Crystal & Symmetry & Case & Theory & Remark & ²⁹Si Fermi contact term [MHz] & Axial component b of the ²⁹Si hyperfine tensor (A∥ = a + 2b) [MHz] \\
\hline
c-Si & - & Va_Si–S_Si center, charge +1, spin 1/2, about Cs symmetry, nucleus: Si with 4 Si at 2.35 to 2.36 Å, 5.92 Å from the atom with the most spin, mean of 2 alike & r2SCAN on HSE06 geometries & the isotropic part lacks core polarization & -12.6 & -2.05 \\
low quartz (SiO₂) & - & Hᵢ, charge 0, spin 1/2, about C2 symmetry, nucleus: Si with 4 O at 1.61 Å, 2.81 Å from the atom with the most spin, mean of 2 alike & DD-PBE0 on HSE06 geometries & this charge is never the stable one; the isotropic part lacks core polarization & 1.53 & -0.65 \\
beta-Si₃N₄ & P6₃/m & O_N–C_Si center, charge -2, spin 1/2, on the N site with 3 Si at a mean 1.74 Å, about C1 symmetry, nucleus: Si with 1 O at 1.64 Å, 3 N at 1.75 to 2.08 Å and 1 C at 1.95 Å, 1.95 Å from the atom with the most spin & PBEsol on HSE06 geometries & the isotropic part lacks core polarization & 28.6 & 1.03 \\
4H-SiC & P6₃mc & Cr_Si, 4H polytype, charge -1, spin 3/2, on the quasi-cubic site of Si, about Cs symmetry, nucleus: Si with 4 C at 1.85 to 1.89 Å, 3.08 Å from the atom with the most spin, mean of 4 alike & DFT-HSE06 & the isotropic part lacks core polarization & -15.3 & -0.77 \\